Formula	Symmetry	Case	Method	Result
Na2Zn2AsP	P-4m2	-	r2SCAN	density 4.021 g/cm³; mean distance to the nearest neighbour 2.655 Å; lattice constant a 4.354 Å; lattice constant c 6.156 Å; mean distance from the Zn site to its 10 nearest neighbours 2.914 Å
Al4BP5	I-4m2, No. 119	-	r2SCAN	density 2.439 g/cm³; mean distance to the nearest neighbour 2.277 Å; lattice constant a 3.711 Å; lattice constant c 27.05 Å; mean distance from the Al site to its 4 nearest neighbours 2.338 Å
NiAuPd3Ag	P-6m2	-	r2SCAN	density 12.25 g/cm³; mean distance to the nearest neighbour 2.601 Å; lattice constant a 4.476 Å; lattice constant c 5.334 Å; mean distance from the Ag site to its 11 nearest neighbours 2.772 Å
BaRh2Sb2	I4/mmm, No. 139	-	r2SCAN	density 7.787 g/cm³; mean distance to the nearest neighbour 2.797 Å; lattice constant a 4.301 Å; lattice constant c 13.53 Å; mean distance from the Sb site to its 4 nearest neighbours 2.596 Å
GeSc2Te4	I-4, No. 82	-	HSE06	density 4.226 g/cm³; mean distance to the nearest neighbour 2.809 Å; lattice constant a 6.427 Å; lattice constant c 12.80 Å; mean distance from the Sc site to its 4 nearest neighbours 2.799 Å
KTe	Pbam	-	HSE06	density 3.776 g/cm³; mean distance to the nearest neighbour 3.175 Å; lattice constant a 5.678 Å; lattice constant b 10.88 Å; lattice constant c 4.747 Å; mean distance from the K site to its 11 nearest neighbours 3.705 Å
BaRh2Sn	P63/mmc, No. 194	-	r2SCAN	density 7.577 g/cm³; mean distance to the nearest neighbour 2.791 Å; lattice constant a 4.570 Å; shortest distance from Rh to another atom 2.664 Å
Hf3Al	Pm-3n, No. 223	-	r2SCAN	density 11.40 g/cm³; mean distance to the nearest neighbour 2.817 Å; lattice constant a 5.472 Å; mean distance from the Hf site to its 14 nearest neighbours 3.180 Å
ordered PbS0.25Se0.5Te0.25	Imma, No. 74	Imma configuration, 62% heteroatomic pairs	HSE06	density 7.895 g/cm³; mean distance to the nearest neighbour 3.088 Å; lattice constant a 8.802 Å; lattice constant b 12.45 Å; lattice constant c 8.803 Å
BaAu2Si	P63/mmc	-	PBEsol	density 9.698 g/cm³; mean distance to the nearest neighbour 2.806 Å; lattice constant a 4.395 Å; lattice constant c 11.45 Å; mean distance from the Au site to its 6 nearest neighbours 2.733 Å
FeTa2Ga2	P4/mbm	-	r2SCAN	density 11.97 g/cm³; mean distance to the nearest neighbour 2.493 Å; lattice constant a 6.463 Å; lattice constant c 3.702 Å; mean distance from the Ta site to its 6 nearest neighbours 2.669 Å
Mg8TiSi3Se16	Pm, No. 6	-	r2SCAN	density 4.000 g/cm³; mean distance to the nearest neighbour 2.416 Å; lattice constant a 6.273 Å; lattice constant b 7.837 Å; lattice constant c 13.43 Å; β of the conventional cell 90.06 °
C6H9N3Se2	P21	-	HSE06+D3	density 1.760 g/cm³; mean distance to the nearest neighbour 1.190 Å; lattice constant a 6.381 Å; lattice constant b 8.012 Å; lattice constant c 10.38 Å; β of the conventional cell 89.73 °
ZrMo2Se2Te4	P3m1	-	r2SCAN+rVV10	density 6.672 g/cm³; mean distance to the nearest neighbour 2.714 Å; lattice constant a 3.596 Å; lattice constant c 21.15 Å; mean distance from the Zr site to its 6 nearest neighbours 2.685 Å
Ir2B3	P63/mmc, No. 194	-	r2SCAN	density 13.63 g/cm³; mean distance to the nearest neighbour 2.124 Å; lattice constant a 3.111 Å; lattice constant c 12.12 Å; mean distance from the Ir site to its 7 nearest neighbours 2.198 Å
Fe8Hg	I4/mmm, No. 139	-	r2SCAN	density 9.318 g/cm³; mean distance to the nearest neighbour 2.455 Å; lattice constant a 8.712 Å; lattice constant c 3.040 Å; mean distance from the Hg site to its 8 nearest neighbours 2.663 Å
Zr2ScCo3	Immm, No. 71	-	r2SCAN	density 7.164 g/cm³; mean distance to the nearest neighbour 2.609 Å; lattice constant a 3.136 Å; lattice constant b 4.173 Å; lattice constant c 14.32 Å; mean distance from the Co site to its first shell of neighbours 2.809 Å
WPt4	I4/m, No. 87	-	PBEsol	density 21.35 g/cm³; mean distance to the nearest neighbour 2.729 Å; lattice constant a 6.212 Å; lattice constant c 3.887 Å; mean distance from the Pt site to its 12 nearest neighbours 2.772 Å
Ba2PbTiO6	Fm-3m, No. 225	+2% (001) biaxial strain	PBEsol	density 7.240 g/cm³; mean distance to the nearest neighbour 2.177 Å; shortest distance from O to its first shell of neighbours 1.935 Å; longest distance from O to its first shell of neighbours 2.204 Å; strain normal to the (001) plane -1.220 %
Mg2Ge2SbPAs2	P1	-	HSE06	density 4.058 g/cm³; mean distance to the nearest neighbour 2.472 Å; lattice constant a 6.019 Å; lattice constant b 6.028 Å; lattice constant c 11.20 Å; mean distance from the Ge site to its 4 nearest neighbours 2.463 Å
AlGa3Te6	R-3	-	r2SCAN	density 5.977 g/cm³; mean distance to the nearest neighbour 2.807 Å; lattice constant a 6.996 Å; lattice constant c 19.70 Å; mean distance from the Ga site to its first shell of neighbours 2.902 Å
LiBa2O6Br	Fm-3m	-	PBEsol	density 5.917 g/cm³; mean distance to the nearest neighbour 2.057 Å; lattice constant a 8.008 Å; mean distance from the Li site to its 6 nearest neighbours 2.189 Å
ordered Cd0.4Hg0.2Zn0.4Te	R3m, No. 160	R3m configuration, 30% heteroatomic pairs	r2SCAN	density 6.084 g/cm³; mean distance to the nearest neighbour 2.730 Å; lattice constant a 4.511 Å; lattice constant c 111.0 Å
BiS2 (bismuth disulfide)	C2/c, No. 15	-	r2SCAN	density 5.972 g/cm³; mean distance to the nearest neighbour 2.568 Å; lattice constant a 12.54 Å; lattice constant b 7.144 Å; lattice constant c 7.255 Å; β of the conventional cell 110.8 °